DFT results

1. Al2PBi (#122): MS-PBEl electron effective mass 0.33 m_e
2. BaCa2Mg2In2 (#166), germanium dopant on an indium site, sublattice concentration 1/8: MS0 density of states within about 0.4 eV of the Fermi level 0.510 states/eV per atom
3. Mg8Bi(0 0 1) surface (#139), thickness t = 8.9 Å: r2SCAN+D3(BJ) work function 3.74 eV
4. Sn3Pt2S10 (#12): SevenNet-0+D3(BJ) (machine-learned potential) bulk modulus 29 GPa
5. 4H-ZnS (P63mc), Cr substituting for Zn (site 1 of 2), 1 in 16: r2SCAN meta-GGA lattice constant a 3.809 Å, lattice constant c 12.53 Å, mean distance from the doped site to its 4 nearest neighbours 2.381 Å, change in volume per atom 0.516 %
6. Pd3Ag (Pm-3m), (111) surface, 4.5 Å film: vdW-DF-cx (remark: doubtful: it includes the strain energy of another functional's geometry) surface energy 1.74 J/m2
7. Sr3GeO (#74), neutral native oxygen interstitial, 30-atom host supercell, chemical potentials taken from the elemental phases: r2SCAN meta-GGA formation energy -3.98 eV
8. Ti8CN4 (#166), neutral titanium vacancy (3-fold site), 26-atom host supercell: DFT-LDA density of states within about 0.4 eV of the Fermi level 0.523 states/eV per atom
9. BaNiGe(1 0 0) surface (#129), thickness t = 10.3 Å: PET-OMat-S (machine-learned potential) surface energy 0.51 J/m2
10. Co2Al5 (#194), arsenic dopant on a cobalt site (12-fold site), sublattice concentration 1/8: DFT (PBEsol) density of states within about 0.4 eV of the Fermi level 0.324 states/eV per atom
11. Ca3Pt4Ga2 (C2/m), (110) surface, 7.8 Å film: SevenNet-l3i5 (machine-learned potential) surface energy 0.83 J/m2
12. mitrofanovite Pt3Te4, sulfur dopant on a tellurium site (site 1 of 2), sublattice concentration 1/16: DFT (PBEsol) substitution energy 0.30 eV
13. Fe2Pt2PdMn2Ni (#12): DFT (PBEsol) lattice constant a 7.522 Å, lattice constant b 7.307 Å, lattice constant c 5.335 Å, density 12.40 g/cm³, mean distance to the nearest neighbour 2.622 Å, mean distance from Ni to its 12 nearest neighbours 2.640 Å
14. Ti7Nb3Ga3Sb3 (#189), neutral titanium vacancy (8-fold site), 32-atom host supercell: r2SCAN+SOC density of states within about 0.4 eV of the Fermi level 0.826 states/eV per atom
15. WTiC2 (#157), niobium dopant on a titanium site (3-fold site), sublattice concentration 1/9: DFT (PBEsol) substitution energy -0.07 eV
16. Sc3Zr(11-20) surface (#187), thickness t = 9.8 Å: DFT-LDA density of states within about 0.2 eV of the Fermi level 1.833 states/eV per atom